First-principles data

[r2SCAN] TiSnO4 (P-421m): volume per atom = 11.3 Å3/atom
[r2SCANh] AuIn5Se8 (P-42m): volume per atom = 28.6 Å3/atom
[HSE06] La2ZnPdO6 (P21/c): volume per atom = 12.4 Å3/atom
[r2SCAN] HfNbC (P4/nmm), spin polarization neglected: volume per atom = 14.6 Å3/atom